Computed values

According to GGA-PBEsol, LaYZn2As2O2 in P4mm (1 + 1 superlattice) has a V/N of 17.6 Å³/atom.

According to r²SCAN, Mg2TiVIr2Zn2 in Pmn21 (2 + 2 superlattice) has a V/N of 14.7 Å³/atom.